* Cs2RhI5 (P4/mmm): revTPSS (remark: doubtful) electronic density of states near the Fermi level (within about 0.2 eV) 1.204 states/eV per atom
* Ru5Pt2Si2Ge2 (P3m1, #156): DFT-LDA electronic density of states near the Fermi level (within about 0.4 eV) 0.807 states/eV per atom
* LaVO3 (Imma, #74): r2SCAN meta-GGA net magnetic moment μ 0.00 μB/atom
* Nb3CoNi2Si3 (P3m1, #156), +0.5% isotropic strain within the (0001) plane: DFT (PBEsol) (remark: doubtful: the average over energy may be far from the value at the Fermi level itself, and can even change the other way) electronic density of states near the Fermi level (within about 0.2 eV) 0.503 states/eV per atom
* Co3Fe2Pt (P3m1, #156): r2SCAN meta-GGA cell volume per atom 12.2 Å3/atom
* Zr2WRu3Si3 (Amm2, #38): r2SCAN meta-GGA ΔHf -0.75 eV atom⁻¹
* Hg3BeS2Se2 (Cmm2, #35): B1WC optical absorption threshold at 10 per micron 2.454 eV, reflectance (589 nm) 25.42 %, n(589 nm) 3.009, optical constant k at λ = 589 nm 0.258, n(193 nm) 2.184, optical constant k at λ = 193 nm 1.413
* K2MnF5 (P4/mmm, #123): rSCAN (remark: not the ground state; doubtful: the gap is so narrow that the bands may be inverted) hole effective mass (harmonic mean over directions) 1.557 m_e